With HSE06+D3, we obtain for monoclinic B2Br3I3 in No. 6 (pressurized to 2 GPa) a computed bandgap of 3.66 eV.

Calculations on W2Mo2Se3Te5 in P3m1 with rVV10 yield a computed bandgap of 0.51 eV.

With r2SCAN+rVV10, we obtain for monoclinic C10H22Cl4Se2Sn in No. 15 (pressurized to 2 GPa) a computed bandgap of 3.28 eV.

Calculations on Ba3Mg2Cu2Bi4 in P-3m1 (-2% biaxial strain in the (0001) plane) with HSE yield a computed bandgap of 0.46 eV.

Calculations on Rb2CoF6 in Fm-3m with GGA-PBEsol yield a computed bandgap of 0.00 eV.

With r²SCAN, we obtain for rhombohedral Cd2InTaO6 in No. 146 a computed bandgap of 2.71 eV.

Calculations on Cu2CdSnSe4 in Pmm2 (+4.5% shear strain between [001] and [010]) with GGA-PBEsol yield a computed bandgap of 0.00 eV. Experiment gives unstrained Cu2CdSnSe4 (tetragonal, I-42m) a band gap of 0.96 eV.

With r²SCAN, we obtain for CdZn5STe3Se2 in Pm a computed bandgap of 1.22 eV.